{"formula": "orthorhombic ZnSiN2", "sg": "Pna21", "case": "Ru substituting for Zn, 25% Ru", "xc": "AM05", "remark": "doubtful: the moment doesn't fit the electron count, so bands are partly filled on this k-mesh", "net spin moment of the cell [μB]": 1.748, "largest spin moment on one atom [μB]": 1.209}